Computed values

The band of the Si-O stretch of OH bonded to Hf and Si (one mode per cell) at the reacting site after the step Hf-O-H* + SiH(NMe2)3 → Hf-O-SiH(NMe2)2* + HNMe2 (earlier: HfCl4 binds at O-H and loses Cl as HCl, then H2O replaces the grafted group's Cl with OH, releasing HCl (three times)) on hydroxylated (101) face of α-cristobalite SiO2 with 4.9 OH nm⁻² present as single silanols (1.6 nm² cell) was studied in rev-vdW-DF2 (remark: the product may have lower forms), where its ⟨d⟩ of the stretching bonds equals 1.682 Å.
Within GGA-PBEsol, the band of the Hf-F stretch of F bonded to Hf and W (mixed with the antisymmetric W-F stretch of F bonded to Hf and W; skeletal bend at W bonded to five F and two O; the lower in wavenumber of 2 such; one mode per cell) at the reacting site after the step O-H* + WF6 → O-WF5* + HF on hydroxylated monoclinic HfO2(-111), with 2.3 terminal OH and 2.3 bridging OH per nm² (1.3 nm² cell) (remark: other bonds also changed, which the equation doesn't show; the product may have lower forms) is found to have a ⟨d⟩ of the stretching bonds of 2.122 Å.